First-principles data

compound & symmetry & case & theory & remark & relative formation energy of Hf (most stable site = 0) under extreme Mo-rich conditions, at which a native defect forms at no energy cost [eV] & relative formation energy of Hf (most stable site = 0) under extreme Si-rich conditions, at which a native defect forms at no energy cost [eV] & ΔEf relative to the most stable Hf site (midpoint chemical potentials) [eV] \\
\hline
tetragonal MoSi2 & I4/mmm & Hf atom occupying a Si lattice site & r²SCAN & not checked against measurements & 0.00 & 5.69 & 1.26 \\